Relaxed structures from a DFT study of C on Sb's site at the Ga core of the 30° Shockley partial in GaSb (F-43m)

They can include metastable forms and reference structures, such as a clean host or a free molecule. Learned potentials proposed many of the starting structures, and made any amorphous part.

The defect in the perfect supercell (CGa288Sb287, charge +1), relaxed in r2SCAN:
576
Lattice="22.5373 -21.2484 0 22.5373 21.2484 0 0 0 17.3492" pbc="T T T"
Sb 22.536 -18.594 -0.001
Ga 25.04 -17.704 -0.001
Sb 17.532 -15.053 0
Ga 20.035 -14.167 0.001
Sb 12.523 -11.509 0.001
Sb 20.039 -11.508 0.002
Ga 15.028 -10.623 0.003
Ga 22.544 -10.625 0.003
Sb 15.03 -7.963 0.001
Sb 22.555 -7.967 0.004
Ga 10.013 -7.081 0.001
Ga 17.536 -7.079 0.003
Ga 25.064 -7.089 0.003
Sb 10.014 -4.421 -0.001
Sb 17.532 -4.419 0.001
Sb 25.058 -4.43 0
Ga 5 -3.538 -0.001
Ga 12.518 -3.535 0.001
Ga 20.039 -3.541 0.003
Sb 12.518 -0.875 -0.001
Sb 20.036 -0.882 0.001
Sb 27.557 -0.897 0
Ga 15.02 0.016 0.001
Ga 22.543 -0.003 0.003
Ga 30.064 -0.021 0.003
Sb 30.058 2.641 0.003
Sb 37.564 2.646 -0.001
Sb 22.539 2.656 0.001
Ga 25.045 3.535 0.003
Ga 32.558 3.533 0.003
Ga 40.065 3.535 0
Ga 17.525 3.551 0
Sb 25.042 6.194 0
Sb 32.557 6.193 0.001
Ga 20.027 7.085 0.001
Ga 27.547 7.074 0.002
Ga 35.06 7.08 0.002
Sb 27.544 9.734 -0.001
Ga 14.99 10.647 0.003
Ga 22.526 10.621 -0.001
Ga 30.047 10.621 0.001
Sb 30.045 13.281 -0.001
Ga 25.025 14.162 -0.001
Sb 33.792 -7.956 2.025
Ga 33.823 -10.601 2.148
Sb 26.367 -7.966 2.144
Ga 28.901 -7.097 2.11
Ga 36.293 -7.11 2.148
Ga 31.349 -3.634 2.111
Sb 31.328 -0.952 2.145
Sb 13.747 6.259 2.135
Sb 18.716 13.284 2.134
Ga 21.285 -17.707 2.168
Sb 21.293 -15.048 2.168
Sb 28.802 -15.042 2.167
Ga 16.279 -14.168 2.17
Ga 23.797 -14.162 2.168
Sb 16.282 -11.508 2.17
Sb 23.804 -11.504 2.168
Sb 31.314 -11.491 2.153
Ga 11.269 -10.625 2.171
Ga 18.786 -10.623 2.172
Ga 26.311 -10.622 2.165
Sb 11.269 -7.965 2.17
Sb 18.792 -7.963 2.172
Ga 13.775 -7.08 2.172
Ga 21.3 -7.084 2.173
Sb 6.255 -4.423 2.166
Sb 13.773 -4.419 2.169
Sb 21.296 -4.425 2.17
Sb 28.823 -4.442 2.156
Sb 36.3 -4.443 2.152
Ga 38.795 -3.553 2.167
Ga 8.759 -3.535 2.168
Ga 16.278 -3.534 2.172
Ga 23.803 -3.547 2.17
Sb 1.244 -0.887 2.166
Sb 8.761 -0.875 2.166
Sb 16.275 -0.873 2.169
Sb 23.797 -0.888 2.17
Sb 38.811 -0.893 2.167
Ga 3.748 0.001 2.167
Ga 11.264 0.015 2.167
Ga 18.782 0.004 2.171
Ga 26.304 -0.012 2.17
Ga 33.811 -0.019 2.164
Ga 41.312 -0.005 2.168
Sb 26.299 2.649 2.17
Sb 33.81 2.643 2.168
Sb 3.755 2.659 2.167
Sb 11.264 2.676 2.164
Sb 18.779 2.663 2.168
Sb 41.32 2.654 2.168
Ga 6.258 3.55 2.168
Ga 21.285 3.541 2.171
Ga 28.806 3.527 2.172
Ga 36.312 3.531 2.168
Ga 13.758 3.59 2.154
Sb 21.282 6.199 2.168
Sb 28.801 6.188 2.171
Sb 36.314 6.192 2.169
Ga 8.765 7.104 2.167
Ga 16.264 7.098 2.164
Ga 23.787 7.079 2.171
Ga 31.304 7.077 2.171
Sb 23.783 9.738 2.167
Sb 31.302 9.738 2.169
Sb 16.261 9.751 2.157
Ga 18.761 10.629 2.163
Ga 26.288 10.617 2.17
Sb 26.283 13.278 2.167
Ga 21.233 14.159 2.152
Ga 28.788 14.165 2.168
Sb 21.268 16.818 2.163
Ga 23.774 17.702 2.165
Sb 22.537 -18.591 4.337
Ga 25.04 -17.706 4.337
Sb 17.535 -15.049 4.338
Sb 25.046 -15.048 4.338
Ga 20.039 -14.163 4.338
Ga 27.549 -14.163 4.337
Sb 12.524 -11.51 4.338
Sb 20.044 -11.504 4.338
Sb 27.558 -11.507 4.336
Ga 15.028 -10.623 4.34
Ga 22.551 -10.623 4.338
Ga 30.065 -10.629 4.329
Sb 15.033 -7.963 4.34
Sb 22.576 -7.965 4.331
Sb 30.075 -7.973 4.327
Ga 10.01 -7.081 4.339
Ga 17.541 -7.078 4.344
Ga 25.095 -7.091 4.32
Ga 32.579 -7.101 4.27
Sb 10.012 -4.421 4.336
Sb 17.534 -4.417 4.34
Sb 25.063 -4.433 4.334
Sb 32.57 -4.446 4.327
Sb 40.057 -4.429 4.334
Ga 27.571 -3.559 4.331
Ga 35.069 -3.556 4.329
Ga 4.997 -3.542 4.335
Ga 12.517 -3.533 4.338
Ga 20.042 -3.541 4.341
Sb 5.002 -0.883 4.335
Sb 12.516 -0.872 4.335
Sb 20.037 -0.882 4.34
Sb 27.562 -0.9 4.334
Sb 35.064 -0.896 4.335
Sb 42.567 -0.887 4.336
Ga 7.505 0.004 4.336
Ga 15.017 0.023 4.333
Ga 22.545 -0.004 4.342
Ga 30.076 -0.046 4.321
Ga 37.563 -0.006 4.337
Sb 30.064 2.623 4.331
Sb 7.509 2.663 4.336
Sb 15.012 2.686 4.325
Sb 22.539 2.655 4.34
Sb 37.566 2.653 4.338
Ga 25.046 3.533 4.341
Ga 32.56 3.528 4.338
Ga 40.069 3.54 4.338
Ga 10.011 3.553 4.336
Ga 17.523 3.55 4.337
Sb 10.014 6.21 4.334
Sb 17.518 6.207 4.332
Sb 25.041 6.193 4.339
Sb 32.558 6.19 4.338
Ga 12.514 7.101 4.333
Ga 20.023 7.087 4.335
Ga 27.548 7.07 4.343
Ga 35.061 7.078 4.339
Sb 20.021 9.745 4.331
Sb 27.543 9.732 4.339
Sb 12.513 9.756 4.329
Ga 15.017 10.627 4.335
Ga 22.525 10.623 4.335
Ga 30.046 10.621 4.339
Sb 15.009 13.283 4.329
Sb 22.506 13.281 4.323
Sb 30.041 13.281 4.338
Ga 17.509 14.161 4.333
Ga 25.016 14.161 4.331
Sb 25.03 16.82 4.334
Ga 20.021 17.703 4.336
Ga 22.532 21.247 4.337
Ga 21.286 -17.706 6.507
Sb 21.29 -15.048 6.507
Sb 28.799 -15.046 6.506
Ga 16.282 -14.165 6.508
Ga 23.794 -14.164 6.508
Sb 16.285 -11.506 6.507
Sb 23.802 -11.506 6.508
Sb 31.306 -11.504 6.507
Ga 11.268 -10.626 6.507
Ga 18.791 -10.621 6.508
Ga 26.309 -10.627 6.508
Ga 33.808 -10.617 6.506
Sb 11.268 -7.965 6.506
Sb 18.808 -7.961 6.507
Sb 26.323 -7.97 6.508
Sb 33.802 -7.963 6.508
Ga 13.774 -7.079 6.507
Ga 21.324 -7.085 6.509
Ga 28.829 -7.092 6.507
Ga 36.304 -7.091 6.506
Sb 6.251 -4.425 6.504
Sb 13.772 -4.418 6.506
Sb 21.302 -4.426 6.508
Sb 28.816 -4.436 6.508
Sb 36.31 -4.432 6.507
Ga 23.811 -3.552 6.509
Ga 31.322 -3.568 6.507
Ga 8.756 -3.539 6.506
Ga 16.275 -3.526 6.508
Ga 38.81 -3.548 6.506
Sb 1.247 -0.886 6.505
Sb 8.758 -0.88 6.505
Sb 16.269 -0.863 6.506
Sb 23.803 -0.892 6.508
Sb 31.318 -0.909 6.508
Sb 38.815 -0.888 6.506
Ga 3.75 0.001 6.506
Ga 11.262 0.009 6.506
Ga 18.78 0.006 6.508
Ga 26.312 -0.016 6.509
Ga 33.817 -0.015 6.508
Ga 41.315 -0.002 6.506
Sb 26.302 2.644 6.507
Sb 33.813 2.646 6.507
Sb 3.754 2.659 6.506
Sb 11.263 2.668 6.505
Sb 18.775 2.664 6.506
Sb 41.32 2.656 6.506
Ga 6.257 3.546 6.506
Ga 21.282 3.543 6.508
Ga 28.814 3.507 6.509
Ga 36.314 3.536 6.508
Ga 13.766 3.556 6.507
Sb 13.764 6.214 6.505
Sb 21.277 6.203 6.505
Sb 28.805 6.174 6.507
Sb 36.316 6.196 6.507
Ga 8.765 7.089 6.507
Ga 16.27 7.089 6.506
Ga 23.783 7.08 6.507
Ga 31.304 7.074 6.508
Sb 16.269 9.745 6.503
Sb 23.78 9.74 6.504
Sb 31.301 9.735 6.506
Ga 18.771 10.625 6.505
Ga 26.285 10.62 6.506
Sb 18.765 13.282 6.504
Sb 26.27 13.279 6.504
Ga 21.268 14.162 6.505
Ga 28.779 14.164 6.506
Sb 21.275 16.821 6.505
Ga 23.778 17.704 6.505
Sb 22.537 -18.591 8.675
Ga 25.04 -17.706 8.676
Sb 17.535 -15.049 8.677
Sb 25.046 -15.048 8.676
Ga 20.039 -14.163 8.678
Ga 27.549 -14.163 8.678
Sb 12.524 -11.51 8.675
Sb 20.044 -11.504 8.677
Sb 27.558 -11.507 8.679
Ga 15.028 -10.623 8.676
Ga 22.551 -10.623 8.679
Ga 30.066 -10.63 8.689
Sb 15.033 -7.963 8.673
Sb 22.577 -7.965 8.686
Sb 30.074 -7.974 8.687
Ga 10.01 -7.081 8.674
Ga 17.541 -7.078 8.673
Ga 25.096 -7.091 8.699
Ga 32.577 -7.1 8.746
Sb 10.012 -4.421 8.674
Sb 17.533 -4.417 8.673
Sb 25.064 -4.433 8.682
Sb 32.571 -4.445 8.687
Sb 40.057 -4.429 8.677
Ga 27.571 -3.559 8.686
Ga 35.071 -3.556 8.689
Ga 4.997 -3.542 8.675
Ga 12.517 -3.533 8.676
Ga 20.042 -3.541 8.676
Sb 5.002 -0.883 8.675
Sb 12.516 -0.873 8.675
Sb 20.037 -0.881 8.674
Sb 27.562 -0.9 8.682
Sb 35.064 -0.896 8.679
Sb 42.567 -0.886 8.675
Ga 7.505 0.004 8.675
Ga 15.017 0.023 8.681
Ga 22.545 -0.004 8.675
Ga 30.077 -0.048 8.698
Ga 37.564 -0.006 8.678
Sb 30.065 2.622 8.685
Sb 7.509 2.662 8.675
Sb 15.011 2.686 8.686
Sb 22.539 2.655 8.673
Sb 37.566 2.653 8.676
Ga 25.046 3.533 8.676
Ga 32.56 3.528 8.679
Ga 40.069 3.54 8.677
Ga 10.011 3.553 8.677
Ga 17.522 3.55 8.678
Sb 10.014 6.21 8.678
Sb 17.518 6.207 8.678
Sb 25.041 6.193 8.673
Sb 32.558 6.19 8.675
Ga 12.515 7.1 8.679
Ga 20.023 7.087 8.678
Ga 27.548 7.07 8.672
Ga 35.061 7.078 8.677
Sb 20.021 9.745 8.677
Sb 27.543 9.732 8.672
Sb 12.515 9.754 8.679
Ga 15.018 10.627 8.674
Ga 22.525 10.623 8.676
Ga 30.046 10.621 8.675
Sb 15.011 13.282 8.679
Sb 22.506 13.282 8.685
Sb 30.041 13.281 8.672
Ga 17.511 14.161 8.678
Ga 25.016 14.161 8.68
Sb 25.03 16.82 8.675
Ga 20.021 17.703 8.676
Ga 22.532 21.247 8.675
Ga 21.286 -17.707 10.845
Sb 21.293 -15.048 10.846
Sb 28.802 -15.042 10.846
Ga 16.279 -14.168 10.846
Ga 23.797 -14.162 10.847
Sb 16.282 -11.508 10.844
Sb 23.804 -11.504 10.847
Ga 11.269 -10.625 10.844
Ga 18.787 -10.623 10.845
Sb 11.269 -7.965 10.841
Sb 18.792 -7.963 10.843
Ga 13.775 -7.08 10.843
Ga 21.301 -7.084 10.846
Sb 6.255 -4.423 10.842
Sb 13.773 -4.42 10.842
Sb 21.296 -4.425 10.845
Ga 38.795 -3.552 10.846
Ga 8.759 -3.536 10.844
Ga 16.278 -3.534 10.844
Ga 23.804 -3.547 10.849
Sb 1.244 -0.887 10.844
Sb 8.761 -0.875 10.844
Sb 16.275 -0.873 10.843
Sb 23.797 -0.888 10.845
Sb 38.812 -0.892 10.846
Ga 3.748 0.001 10.844
Ga 11.264 0.015 10.846
Ga 18.782 0.004 10.845
Ga 26.304 -0.012 10.849
Ga 41.312 -0.005 10.845
Sb 26.299 2.648 10.844
Sb 33.81 2.643 10.846
Sb 3.755 2.659 10.844
Sb 11.264 2.676 10.847
Sb 18.778 2.663 10.844
Sb 41.32 2.654 10.845
Ga 6.258 3.549 10.845
Ga 21.285 3.541 10.844
Ga 28.806 3.527 10.845
Ga 36.312 3.531 10.847
Sb 21.282 6.199 10.843
Sb 28.801 6.188 10.842
Sb 36.314 6.192 10.845
Ga 8.765 7.105 10.847
Ga 16.263 7.096 10.848
Ga 23.787 7.079 10.844
Ga 31.303 7.077 10.844
Sb 16.263 9.75 10.848
Sb 23.783 9.738 10.842
Sb 31.302 9.738 10.842
Ga 18.762 10.629 10.847
Ga 26.288 10.618 10.843
Sb 26.283 13.278 10.842
Ga 28.788 14.165 10.843
Sb 21.268 16.818 10.847
Ga 23.774 17.702 10.845
Sb 31.316 -11.49 10.864
Ga 26.311 -10.622 10.852
Sb 26.369 -7.967 10.874
Ga 28.902 -7.096 10.904
Ga 36.295 -7.113 10.86
Sb 28.823 -4.442 10.86
Sb 36.301 -4.445 10.863
Ga 31.348 -3.636 10.903
Sb 31.329 -0.953 10.872
Ga 33.812 -0.019 10.852
Ga 13.758 3.59 10.859
Sb 13.747 6.258 10.876
Ga 11.29 10.647 10.86
Sb 18.716 13.285 10.877
Ga 21.234 14.16 10.859
Sb 33.794 -7.957 10.99
Sb 22.536 -18.594 13.014
Ga 25.04 -17.704 13.015
Sb 17.532 -15.053 13.014
Sb 25.05 -15.047 13.015
Ga 20.035 -14.167 13.014
Ga 27.553 -14.157 13.018
Sb 12.523 -11.509 13.012
Sb 20.039 -11.507 13.013
Sb 27.561 -11.503 13.018
Ga 15.028 -10.623 13.014
Ga 22.545 -10.625 13.015
Ga 30.058 -10.605 13.041
Sb 15.03 -7.963 13.012
Sb 22.555 -7.967 13.013
Ga 10.013 -7.082 13.012
Ga 17.536 -7.079 13.014
Ga 25.065 -7.089 13.016
Sb 10.014 -4.421 13.011
Sb 17.532 -4.419 13.012
Sb 25.058 -4.431 13.016
Sb 40.041 -4.438 13.016
Ga 27.567 -3.558 13.029
Ga 35.043 -3.56 13.04
Ga 5 -3.538 13.012
Ga 12.518 -3.535 13.013
Ga 20.039 -3.541 13.014
Sb 5.006 -0.879 13.012
Sb 12.518 -0.875 13.012
Sb 20.036 -0.882 13.012
Sb 27.558 -0.897 13.016
Sb 35.061 -0.901 13.017
Sb 42.56 -0.893 13.014
Ga 7.508 0.012 13.014
Ga 15.02 0.016 13.013
Ga 22.543 -0.003 13.015
Ga 30.064 -0.021 13.016
Ga 37.558 -0.015 13.017
Ga 45.064 -0.004 13.014
Sb 30.058 2.641 13.012
Sb 37.564 2.646 13.015
Sb 7.514 2.673 13.013
Sb 15.018 2.677 13.013
Sb 22.539 2.656 13.012
Ga 25.045 3.535 13.014
Ga 32.558 3.533 13.014
Ga 40.065 3.535 13.015
Ga 10.015 3.568 13.017
Ga 17.525 3.551 13.014
Sb 10.018 6.229 13.017
Sb 17.521 6.209 13.013
Sb 25.042 6.194 13.011
Sb 32.557 6.194 13.012
Ga 20.026 7.085 13.012
Ga 27.547 7.074 13.013
Ga 35.06 7.079 13.014
Sb 20.021 9.743 13.013
Sb 27.544 9.734 13.011
Ga 14.992 10.646 13.002
Ga 22.525 10.622 13.013
Ga 30.047 10.621 13.012
Sb 22.518 13.28 13.012
Sb 30.045 13.281 13.01
Ga 25.025 14.162 13.011
Sb 25.034 16.822 13.011
Ga 20.009 17.696 13.016
Sb 30.204 -7.962 13.084
Sb 32.601 -4.571 13.082
Ga 12.491 7.188 13.054
Sb 12.467 9.868 13.101
Sb 14.886 13.29 13.101
Ga 17.419 14.156 13.055
Ga 32.833 -7.281 13.488
Ga 21.273 -17.721 15.182
Sb 21.284 -15.059 15.182
Sb 28.841 -14.994 15.181
Ga 16.28 -14.166 15.183
Ga 23.788 -14.17 15.182
Sb 16.282 -11.507 15.182
Sb 23.794 -11.512 15.182
Sb 31.407 -11.38 15.182
Ga 11.269 -10.625 15.182
Ga 18.786 -10.622 15.183
Ga 26.299 -10.627 15.183
Ga 33.803 -10.037 15.179
Sb 11.269 -7.965 15.18
Sb 18.792 -7.963 15.182
Sb 26.313 -7.971 15.184
C 33.808 -7.967 15.181
Ga 35.756 -7.279 15.179
Ga 13.774 -7.08 15.182
Ga 21.301 -7.084 15.184
Ga 28.827 -7.116 15.182
Sb 36.228 -4.569 15.181
Sb 6.255 -4.424 15.179
Sb 13.773 -4.42 15.18
Sb 21.294 -4.425 15.182
Sb 28.83 -4.448 15.184
Ga 31.342 -3.562 15.182
Ga 38.734 -3.627 15.18
Ga 8.759 -3.537 15.181
Ga 16.277 -3.533 15.182
Ga 23.801 -3.547 15.184
Sb 1.253 -0.879 15.18
Sb 8.762 -0.877 15.18
Sb 16.274 -0.872 15.18
Sb 23.797 -0.888 15.182
Sb 31.313 -0.904 15.183
Sb 38.78 -0.946 15.181
Ga 3.758 0.016 15.18
Ga 11.265 0.012 15.181
Ga 18.782 0.004 15.183
Ga 26.304 -0.009 15.184
Ga 33.81 -0.009 15.182
Ga 41.284 -0.036 15.181
Sb 41.306 2.632 15.181
Sb 3.772 2.679 15.18
Sb 11.266 2.672 15.18
Sb 18.779 2.663 15.18
Sb 26.299 2.65 15.181
Sb 33.81 2.651 15.182
Ga 21.285 3.542 15.182
Ga 28.805 3.526 15.183
Ga 36.312 3.536 15.183
Ga 6.277 3.586 15.181
Ga 13.764 3.569 15.181
Sb 13.762 6.231 15.18
Sb 21.282 6.2 15.18
Sb 28.802 6.188 15.181
Sb 36.314 6.196 15.182
Ga 16.268 7.105 15.181
Ga 23.787 7.079 15.182
Ga 31.304 7.077 15.182
Ga 8.814 7.188 15.181
Sb 23.784 9.738 15.179
Sb 31.302 9.737 15.18
Sb 16.251 9.759 15.178
Ga 18.756 10.623 15.181
Ga 26.288 10.619 15.181
Sb 18.75 13.28 15.179
Sb 26.283 13.279 15.179
Ga 21.258 14.164 15.18
Ga 28.789 14.165 15.18
Sb 21.275 16.822 15.179
Ga 23.78 17.709 15.18
Ga 32.831 -7.28 16.874
Sb 25.05 -15.047 17.347
Ga 27.554 -14.156 17.346
Sb 27.561 -11.502 17.347
Ga 30.06 -10.606 17.325
Sb 30.203 -7.963 17.28
Sb 32.601 -4.57 17.283
Sb 40.04 -4.438 17.343
Ga 27.567 -3.557 17.34
Ga 35.044 -3.56 17.324
Sb 5.006 -0.879 17.347
Sb 35.06 -0.902 17.346
Sb 42.56 -0.894 17.347
Ga 7.508 0.013 17.347
Ga 37.557 -0.015 17.346
Ga 45.064 -0.004 17.347
Sb 7.514 2.673 17.347
Sb 15.018 2.677 17.347
Ga 10.015 3.568 17.345
Sb 10.018 6.23 17.344
Sb 17.521 6.209 17.347
Ga 12.491 7.188 17.307
Sb 20.021 9.743 17.346
Sb 12.465 9.868 17.259
Sb 14.887 13.292 17.258
Sb 22.518 13.28 17.346
Ga 17.421 14.156 17.305
Sb 25.034 16.822 17.347
Ga 20.009 17.696 17.344
